compound & space group & functional & result \\
\hline
W2MoSe4S2 & R3m & HSE06+D3 & atomic volume 18.2 Å³/atom \\
Re$_{2}$AgBa$_{4}$LiN$_{8}$ & Pm, #6 & r2SCAN with the gap of HSE06, with independent particles & Im(ñ) of the film at 193 nm 1.24; film refractive index at 193 nm 2.21 \\